Simulation summary

Q: What does WC give for Ba₂BiCl (space group R3̄m)?
A: The hole mass (harmonic mean over directions) is 0.473 m_e.

Task: estimate the MS2 result for Pb2ScBiO6 (space group Fm-3m) (remark: doubtful).
Answer: hole mass (harmonic mean over directions) 1.554 m_e

Q: What does rVV10 give for C6H5N3OS (space group P21) (at 6 GPa) (remark: doubtful)?
A: The hole mass (harmonic mean over directions) is 3.971 m_e.

Q: What does r2SCAN+rVV10 give for HgP₂ (space group R3m)?
A: The hole mass (harmonic mean over directions) is 0.491 m_e.

Q: What does r2SCAN+D3(BJ) give for Sn₂SSe₃ (space group P1̄) (remark: doubtful)?
A: The hole mass (harmonic mean over directions) is 1.134 m_e.

Q: What does r2SCAN+rVV10 give for C₄H₁₀N₄O₂ (space group P1̄) (at 4 GPa)?
A: The hole mass (harmonic mean over directions) is 6.211 m_e.

Task: estimate the LDA result for CsCl-type CsBr (space group Pm3̄m) (-2.4% biaxial strain in the (110) plane, other dimensions held).
Answer: hole mass (harmonic mean over directions) 0.827 m_e, energy relative to the unstrained cell 7.118 meV/atom and mean in-plane stress, positive in tension -1.446 GPa

Task: estimate the PBEsol+D3(BJ) result for Pb₂Mg₆Se₄Te₃S (space group Fmm2) (-2% biaxial strain in the (001) plane) (remark: doubtful).
Answer: hole mass (harmonic mean over directions) 1.862 m_e

Task: estimate the r2SCAN+D3(BJ) result for C₁₈H₁₂N₄ (space group P1̄) (at 1 GPa) (remark: doubtful).
Answer: hole mass (harmonic mean over directions) 0.628 m_e

Task: estimate the r²SCAN result for Sr₂LuO₃F (space group P4/nmm).
Answer: hole mass (harmonic mean over directions) 1.469 m_e

Task: estimate the rev-vdW-DF2 result for CIP (space group Pmmn).
Answer: hole mass (harmonic mean over directions) 1.327 m_e

Q: What does r²SCAN give for PbCdS2 (space group P3m1) (at 1 GPa) (remark: doubtful)?
A: The hole mass (harmonic mean over directions) is 0.684 m_e.

Q: What does r²SCAN give for Bi₂GeO₅ (space group Cmc2₁) (+2% biaxial strain in the (100) plane)?
A: The hole mass (harmonic mean over directions) is 1.507 m_e, the energy relative to the unstrained cell is 3.235 meV/atom and the mean in-plane stress, positive in tension is 1.956 GPa.

Q: What does r²SCAN give for LiTlTiF₆ (space group P312)?
A: The hole mass (harmonic mean over directions) is 1.309 m_e.

Task: estimate the optPBE-vdW result for ZnN6 (space group C2) (-1% biaxial strain in the (001) plane).
Answer: hole mass (harmonic mean over directions) 1.896 m_e

Q: What does LDA give for CaAgTeBr (space group R-3m) (on the lattice of CaAgTeI)?
A: The hole mass (harmonic mean over directions) is 0.521 m_e.